Calculated properties

gaseous tetrakis(trifluorophosphine)platinum (Pt(PF3)4), Pt atom (bonded to 4 P), isolated molecule / r²SCAN+rVV10 / bond length Pt-P 2.22 Å